Computed values

PBEsol gives an isolated sheet of Bi$_2$Te$_2$Se an electron band mass of 0.09 m₀.

PET-MAD-S 1.6 (machine-learned potential) gives tetragonal MoCrNi$_2$ (P4/mmm) (under biaxial strain of -2.4% in the (001) plane) a mean atomic volume of 12 Å^3/atom.